Simulation summary

Crystal, Space group, Functional, Remark, Effective mass of electrons [m₀]
trigonal Hf1 Pt1 S6 Sn1, P312, vdW-DF, -, 0.92
hexagonal Ba1 K1 Sb1, P6₃/mmc, DFT (PBEsol), doubtful: the gap is so narrow that the bands may be inverted, 0.27
In4Al3As2P5, R3m, DFT (PBEsol), -, 0.08
monoclinic La2 Mg1 O6 Zr1, C2/m, MS1, doubtful, 2.10
monoclinic Br7 Ca2 I1 Sr2, Cm, r2SCAN+D3(BJ), doubtful, 0.79
trigonal C6 Si5 Sn1, P31m, GFN1-xTB (tight binding), -, 0.61
Ga5P3Sb2, I-4m2, r2SCAN meta-GGA, -, 0.10
orthorhombic Ba1 Cd1 Cl6 Sr1, Imm2, HSE06 hybrid DFT, -, 0.69